Calculated properties

RPBE//r2SCAN+rVV10 gives the reaction O-VO(OiPr)2* + H2O + H2O → O-VO(OH)(OiPr)* + iPrOH + H2O (co-reactant's ligand exchange; following O-H* + VO(OiPr)3 → O-VO(OiPr)2* + iPrOH; the grafted V is bonded to one O of the surface) on hydroxylated (101) surface of α-cristobalite SiO$_{2}$, 4.9 OH nm⁻², all single silanols (cell cross-section 1.63 nm² parallel to the surface) (remark: r2SCAN+rVV10 missed its lab check on barriers; a higher saddle may lie on the way) an E$_{a}$ from the adsorbed state of 1.37 eV, an E$_{TS}$ relative to separated reactants of 0.67 eV, an energy barrier of the reverse surface reaction, from adsorbed products of 0.37 eV and an effective energy barrier including the desorption step (largest climb from any state to any later state) of 1.37 eV.
HSE06-D3(BJ)//r2SCAN+rVV10 with a ωB97M-V cluster correction gives the reaction B(CH3)3(g) → B(CH3)2* + CH3* (dissociative adsorption) at the two atoms of one dimer (bare Si and bare Si) on silicon (001)-2x1 passivated with chlorine except at the sites involved (calculated in a cell of 2.36 square nanometers) (remark: r2SCAN+rVV10 missed its lab check on barriers) an activation energy E$_{a}$ measured from the adsorbed state of 0.14 eV, a TS energy relative to isolated reactants of -0.32 eV, a reverse activation barrier E$_{a}$,r of 1.98 eV and an overall energy barrier (largest rise from any state to a subsequent one) of 0.14 eV.
RPBE//r2SCAN+rVV10 gives the reaction Ge-H* + WF6 → Ge-WF5* + HF (ligand exchange on a hydrogen-ended surface) on H-ended Ge(111), one H bonded to each top-layer Ge atom (cell cross-section 1.25 nm² parallel to the surface) (remark: not checked against measurements) an E$_{a}$ from the adsorbed state of 2.14 eV, an E$_{TS}$ relative to separated reactants of 2.22 eV, an energy barrier of the reverse surface reaction, from adsorbed products of 0.54 eV and an effective energy barrier including the desorption step (largest climb from any state to any later state) of 2.22 eV.